First-principles data

With DFT (r2SCAN), we obtain for MoV2Nb [Pmma, orthorhombic] a reflectivity (450 nm) of 56 %, a reflectivity (550 nm) of 59 %, a reflectivity (633 nm) of 62 % and a reflectivity (650 nm) of 63 %. With r2SCAN+rVV10 shifted to the HSE06 gap, we obtain for YS2Cl2 [P-1, triclinic] a principal refractive index at 589 nm (30° from b) of 1.97, an index of refraction at 589 nm along a principal axis tilted 32° from a of 2.15 and a 589 nm refractive index for polarization 45° off the c-axis of 2.35. Calculations on Nb2FeBa3O9 [C2/m, monoclinic] with r2SCAN+U yield a 5p-projected electron count per Ba site in the occupied bands of 5.9, a Ba 5p-band center vs. VBM (occupied states) of -12.11 eV, a 3d-projected electron count per Fe site in the occupied bands of 6.1, a Fe 3d-band center vs. VBM (occupied states) of -3.60 eV, a 4d-projected electron count per Nb site in the occupied bands of 2.5 and a Nb 4d-band center vs. VBM (occupied states) of -5.00 eV. Calculations on AlAu8Mn2 [C2/m, monoclinic] with DFT (r2SCAN) yield an electronic density of states at the Fermi level N(EF) of 0.27 per eV per atom. With DFT (r2SCAN), we obtain for Cu3PtSc4 [R-3m, rhombohedral] a free-carrier plasma energy without interband screening of 4.49 eV, a first (lowest) plasmon energy of 12.98 eV, a −ε′/ε″ (633 nm) of 0.62, a solar energy absorption of an opaque layer of 40 %, a visible light transmission (VLT) through a 10 nm film of 55 % and an energy width ΔE of the hyperbolic window of 0.00 eV. Calculations on GaNiY4 [P21/m, monoclinic] with DFT (r2SCAN) yield a bulk resistivity times mean free path along the axis where the product is largest of 67.0 ×10⁻¹⁶ Ω m². With DFT (r2SCAN), we obtain for LaYAgZn [P4mm] a free-carrier plasma energy without interband screening of 3.55 eV, a smallest principal value of unscreened ħω_p of 3.29 eV, a first (lowest) plasmon energy of 11.56 eV, a −ε′/ε″ (633 nm) of 0.30, a solar energy absorption of an opaque layer of 40 % and a visible light transmission (VLT) through a 10 nm film of 33 %. Calculations on Pd7Pt2In3 [Fmmm] with DFT (r2SCAN) yield a ΔHf of -0.47 eV atom⁻¹. With DFT (r2SCAN), we obtain for YMg2Si2 [P4/mmm] a bulk resistivity times mean free path along the axis where the product is largest of 31.2 ×10⁻¹⁶ Ω m². With DFT (r2SCAN), we obtain for tin-119 Mössbauer spectra of SnPdSrGe2 [I4mm, tetragonal] a chemical isomer shift of tin relative to SnO2 or CaSnO3 of 2.04 mm/s, a Sn quadrupole splitting of 0.64 mm/s, a principal EFG component Vzz at the Sn site of -7.74 ×10²¹ V/m² and an EFG asymmetry parameter η at the Sn site of 0.00. Calculations on InZr3Hf2 [Pmc21, orthorhombic] with DFT (r2SCAN) yield an absorption cross section per unit volume of a small sphere in water from 400 to 700 nm of 14 μm²/μm³ and an absorption cross section per unit volume of a small sphere in water from 700 to 1350 nm of 3.8 μm²/μm³. Calculations on MoK3N3 [Cmcm, orthorhombic] with DFT (r2SCAN) yield a band gap pressure coefficient of 20.0 meV/GPa, a computed volumetric deformation potential of the energy gap of -1.05 eV, a computed hydrostatic deformation potential of the lowest direct gap (dE/d ln V) of -1.16 eV and a hydrostatic bulk modulus of 52.5 GPa. Calculations on Tl3I2Br [Immm, orthorhombic] with r2SCAN+rVV10 yield a band gap pressure coefficient of -200 meV/GPa, a computed volumetric deformation potential of the energy gap of 3.87 eV, a computed hydrostatic deformation potential of the lowest direct gap (dE/d ln V) of 3.62 eV and a hydrostatic bulk modulus of 19.4 GPa. With r2SCAN+rVV10, we obtain for C12H8N2O4Se [C2/c, monoclinic] a nearest-neighbour C–H distance of 1.08 angstrom, a nearest-neighbour O–N distance of 1.23 angstrom, a closest C–C contact distance of 1.38 angstrom and a nearest-neighbour C–Se distance of 1.91 angstrom. Calculations on Ir2Sc6O [P21/c, monoclinic] with DFT (r2SCAN) yield a principal EFG component Vzz at the O site of -1.02 ×10²¹ V/m², an EFG asymmetry parameter η at the O site of 0.95, an abs(CQ) for O of 0.628 MHz and a position of the highest-frequency peak in the oxygen NQR spectrum of 0.168 MHz. With hybrid DFT (HSE06), we obtain for Sn2NiF6 [P-3, trigonal] a magnitude of the largest Ni magnetic moment within atomic spheres of 1.76 μ_B.